Computed values

* bare Cu(111) against amorphous Si3N4 having 4.3 NH2 and 4.3 NH sites per nm², initial uptake of tetrakis(tert-butoxo)hafnium after the inhibitor acetylacetone (enol) (100 Pa; a layer with a one-molecule gap in each cell wherever it stays), precursor at 10 Pa: transition-state theory on rev-vdW-DF2//r2SCAN+rVV10 (no better than guessing on published processes) (remark: this method missed its lab check on sticking probabilities; first steps on ideal surfaces, not a film's selectivity; one patch of a glass that a learned potential made; the slab has a lower form; this approach missed its lab check on selectivity; uptake on Cu(111) may be too high) log10 of the uptake rate ratio of Cu(111) to Si3N4 at 150 °C -2.0
* Ir_3 cluster on β-Si3N4(10-10) with 4.5 NH2 and 4.5 NH groups per nm², lowest form found, unreacted with the surface: PBEsol (remark: the same calculation in r2SCAN+rVV10 missed its lab check; may include a change of the surface itself; rests on an intact structure that is metastable against reacting with the surface) formation energy per atom with respect to bulk metal 3.50 eV, mean adsorption energy per atom relative to free atoms (positive = exothermic) 4.88 eV